| formula | symmetry | system | method | calculated band gap [eV] |
|---|---|---|---|---|
| Ga2 N4 Si1 Zn1 | I-42m | cell parameters taken from ZnGa2GeN4 | DFT-HSE06 | 3.6 |
| Cu2 Sc3 Zn1 | P4/mmm | -1% axial strain in the [110] direction | DFT-HSE06 | 0.0 |